Calculated properties

Crystal	Case	Method	Remark	Transition level above valence band of 4H-SiC (+2/0) [eV]
O vacancy with added 2 H near the interface of SiO2 on the polar faces of 4H-SiC	0.9 Å into the amorphous SiO2 from interface 1, the Si face (0001) of 4H-SiC against SiO2	HISS	one site in one model; the passivant doesn't stay bonded at the defect; the same calculation in HSE06 missed its lab check	1.34